amorphous InGaZnO4 of low density (5.53 g/cm³), Zn atom (bonded to 4 O; to 5 O without the defect; 3.78 Å from the defect) at an O vacancy (charge +2; the missing O was bonded to 2 In and 1 Ga; nearest metals In at 2.4 Å, In at 2.5 Å, Ga at 2.9 Å, Ga at 3.0 Å and Zn at 3.1 Å); HSE06 on r2SCAN geometries (remark: such values missed their lab check; a learned potential made the glass); quadrupole coupling C_Q of ⁶⁷Zn -23.1 MHz